Calculated properties

Sc2VAlN (P4/mmm, #123) | GGA-PBEsol | vt (polycrystal): 4.800 km s⁻¹ | Debye temperature from elastic constants: 640.6 K
Ta2Os (P-3m1, #164) | HSE06 | formation enthalpy: -0.44 eV per atom
AuPd4 (I4/mmm, #139) | MS-B86bl | calculated band gap: 0.00 eV
CaZn2SiGe (Cmcm) | r²SCAN | formation enthalpy: -0.35 eV per atom
KBeSb (P6_3/mmc, #194) | PET-OMAD-S+D3(BJ) (machine-learned potential) (remark: without LO-TO splitting) | highest optical phonon frequency at Γ: 525 cm⁻¹
Sr3ZnGe3Si2 (P-62m, #189) | GGA-PBEsol | bulk modulus B0: 46 GPa
AuCoS2 (R-3m) | optB88-vdW | formation enthalpy: -0.51 eV per atom
CaPdF6 (Fm-3m, #225), biaxial ε∥ = +3%, (111) plane | TASK | calculated band gap: 2.60 eV